Computed values

BP (boron monophosphide) (R3m, no. 160), (11-20) facet / r2SCAN+rVV10 / IP: 5.62 eV